At the PET-OMATPES (a learned potential that was trained on r2SCAN), at its own relaxed structure and not DFT's level, CuF (F-43m) shows a mean atomic volume of 13.6 A^3/atom.